orthorhombic TaSi3C4 (Amm2, no. 38), neutral Va_Si (site 1 of 2), 32-atom supercell, referenced to the pure elements
functional: DFT (PBEsol)
formation energy E_f: 3.23 eV

rhombohedral calcium iodide (CaI2) (R-3m, no. 166), neutral Ca_i, 36-atom simulation cell, I-rich chemical potentials
functional: r2SCAN+D3(BJ)
formation energy E_f: 7.72 eV

orthorhombic Hf2BN (Cmcm, no. 63), neutral Va_Hf (5-fold site), 32-atom supercell, referenced to the pure elements
functional: hybrid DFT (HSE06)
remark: doubtful: it includes the strain energy of another functional's geometry
formation energy E_f: 2.34 eV

trigonal GaAl3N2As2 (P3m1, no. 156), neutral As_Ga, 32-atom supercell, referenced to the pure elements
functional: mBEEF
remark: doubtful: it includes the strain energy of another functional's geometry
formation energy E_f: 2.23 eV

monoclinic In3Ga2Al3P8 (Pm, no. 6), neutral Va_P (site 4 of 8), 32-atom supercell, referenced to the pure elements
functional: PET-OMat-S+D3(BJ) (machine-learned potential)
formation energy E_f: 2.15 eV

SnZnSeTe, neutral Va_Se in a sheet, 36-atom supercell, referenced to the pure elements
functional: DFT (PBEsol)
remark: doubtful
formation energy E_f: 2.94 eV

monoclinic Pb4S3Te (Pm, no. 6), neutral Va_Pb (site 1 of 4), 32-atom supercell, referenced to the pure elements
functional: rVV10
formation energy E_f: 2.42 eV

tetragonal Tl6SBr4 (P4/mnc, no. 128), neutral Va_Br, 44-atom supercell, referenced to the pure elements
functional: DFT-LDA
remark: doubtful: it includes the strain energy of another functional's geometry
formation energy E_f: 3.43 eV

monoclinic GaAlAs2 (Pm, no. 6), neutral As_i, 48-atom supercell, referenced to the pure elements
functional: DFT (r2SCAN)
formation energy E_f: 3.66 eV

tetragonal CoAgCu6 (P4/mmm, no. 123), neutral Co_Ag, 32-atom supercell, referenced to the pure elements
functional: DFT (r2SCAN)
formation energy E_f: 0.22 eV

monoclinic Ga2AlN2As (Pm, no. 6), neutral Va_N (site 4 of 4), 24-atom supercell, referenced to the pure elements
functional: DFT (PBEsol)
formation energy E_f: 2.63 eV

Hf3GeO8 (P2/m), neutral Hf vacancy (site 2 of 2), 24-atom cell, from the pure elements
functional: DFT (PBEsol)
formation energy E_f: 17.09 eV

orthorhombic HfZrN2 (Pmmn, no. 59), neutral Va_Zr, 32-atom supercell, referenced to the pure elements
functional: vdW-DF2
remark: doubtful: it includes the strain energy of another functional's geometry
formation energy E_f: 2.36 eV

AuInTe2 (Pbcn), neutral Au vacancy, 32-atom cell, from the pure elements
functional: HSE06+D3(BJ)
remark: doubtful: it includes the strain energy of another functional's geometry
formation energy E_f: 1.08 eV

monoclinic NbW3S3Se5 (Cm, no. 8), neutral Va_W (site 2 of 3), 24-atom supercell, referenced to the pure elements
functional: optB88-vdW
remark: doubtful: it includes the strain energy of another functional's geometry
formation energy E_f: 3.43 eV

Sn2PtS5Se, neutral Va_S (site 3 of 5) in a sheet, 27-atom supercell, referenced to the pure elements
functional: optB88-vdW
remark: doubtful: it includes the strain energy of another functional's geometry
formation energy E_f: 2.05 eV

rhombohedral MgZr2N (R3m, no. 160), neutral O_i, 28-atom supercell, referenced to the pure elements
functional: DFT (r2SCAN)
formation energy E_f: -4.83 eV

tetragonal La2RuIrP2O2 (P-4m2, no. 115), neutral Ru_Ir, 32-atom supercell, referenced to the pure elements
functional: MACE-MPA-0 (machine-learned potential)
formation energy E_f: -0.11 eV

rhombohedral FeNi2GeO6 (R3, no. 146), neutral Va_Fe, 40-atom supercell, referenced to the pure elements
functional: MS1
remark: doubtful: it includes the strain energy of another functional's geometry
formation energy E_f: 3.65 eV

MgCd2ZnO4 (Cm), neutral Zn vacancy (site 1 of 2), 32-atom cell, from the pure elements
functional: DFT (r2SCAN)
formation energy E_f: 6.07 eV

tetragonal La2Pt4AlGe3 (P-4m2, no. 115), neutral Va_Pt (site 3 of 3), 30-atom supercell, referenced to the pure elements
functional: optB86b-vdW
remark: doubtful: it includes the strain energy of another functional's geometry
formation energy E_f: 2.67 eV

BaNi4Ga6 (P-6m2), neutral Ga vacancy (12-fold site), 33-atom cell, from the pure elements
functional: MACE-MPA-0 (machine-learned potential)
formation energy E_f: 1.34 eV

tetragonal Ba8La (I4/mmm, no. 139), neutral Va_Ba (next to 11 Ba and 1 La), 27-atom simulation cell, La-rich chemical potentials
functional: DFT (PBEsol)
formation energy E_f: 1.34 eV

cubic CaCu6O8 (Fm-3m, no. 225), neutral Va_O, 30-atom supercell, referenced to the pure elements
functional: hybrid DFT (HSE06)
remark: doubtful: it includes the strain energy of another functional's geometry
formation energy E_f: 1.25 eV